First-principles data

crystal	symmetry	system	functional	remark	result
NdLa3O6	R-3	-	HSE	4f levels left out	calculated energy band gap 5.1 eV
YLaTe3	Cmcm	-	HSE	-	calculated smallest valence-to-conduction band separation at the same k-point 1.08 eV; calculated E_g^SOC 0.42 eV
Sc3Ni4Si4	Immm	(121) surface	r²SCAN	-	r²SCAN adsorption energy of O -2.23 eV; r²SCAN adsorption energy of C 1.81 eV; E_ads(C) − E_ads(O) (r2SCAN) 4.04 eV
ordered Cd0.5Zn0.5SiP2	I-4	-	r2SCAN+rVV10	-	calculated density 3.73 g/cc; energy relative to the most stable decomposition products 13 meV per atom; E_coh per atom 3.68 eV per atom
CsCl-type MgSc(100) slab	-	-	r²SCAN	-	surface energy σ 1.1 J m⁻²
Bi3AgTe5(0001) slab	P3m1	-	r2SCAN+rVV10	-	surface energy σ 0.2 J m⁻²
HfTi3N4	R-3m	neutral N vacancy, N-rich	r²SCAN	-	E_f 3.0 eV
Ga2InP3	Cc	-	r²SCAN	-	E_f -0.5 eV per atom